L10 PdAu by DFT (PBEsol) → ΔE_mix vs. Fm-3m Pd and Fm-3m Au -79.94 meV/atom